{"compound": "MnNi2As", "space_group": "Fm-3m", "system": "double counting: fixed, bands: r2scan, kelvin: 600, wavelength: 5000", "method": "r2SCAN+DMFT at 600 K with no U on the anions and a fixed double counting", "energy gap of the paramagnetic phase in the DMFT optical-response calculation [eV]": 0.0, "DMFT-calculated reflectivity R at λ = 5000 nm [%]": 85, "DMFT-calculated linear absorption coefficient for 5000 nm light [per μm]": 29.6, "conductivity spectral weight from 0 to 0.5 eV in DMFT, normalised to its band-theory value [%]": 62, "DMFT solar absorptance of a flat surface [%]": 42.6, "DMFT-calculated visible light transmission (VLT) through a 10 nm metal layer [%]": 25}
{"compound": "Heusler Co2MnSi", "space_group": "Fm-3m", "system": "double counting: fixed, bands: r2scan, kelvin: 600, wavelength: 5000", "method": "r2SCAN+DMFT at 600 K with a fixed double counting", "energy gap of the paramagnetic phase in the DMFT optical-response calculation [eV]": 0.0, "DMFT-calculated reflectivity R at λ = 5000 nm [%]": 79, "DMFT-calculated linear absorption coefficient for 5000 nm light [per μm]": 21.1, "conductivity spectral weight from 0 to 0.5 eV in DMFT, normalised to its band-theory value [%]": 39, "DMFT solar absorptance of a flat surface [%]": 43, "DMFT-calculated visible light transmission (VLT) through a 10 nm metal layer [%]": 18, "experiment": "Co2MnSi (full-Heusler, Fm-3m): band gap = 0 eV (metallic, no gap)"}